With r2SCAN molecular dynamics, we obtain for the recoil ejection of Hf from the surface of HfO2(-111) (monoclinic), bare then modified, O ⟶ 2 Cl at 3.1 nm⁻² (Hf kicked along the outward surface normal, bonded by 4 Hf-O and 2 Hf-Cl bonds, 2.33 Å beneath the topmost atom, 1.31 nm² supercell, T = 0 K) (remark: not checked against measurements; may be off, as the trajectory didn't conserve energy well; it probably has to squeeze past another atom) a threshold recoil energy at which the Hf leaves as HfCl2O of 21.6 eV.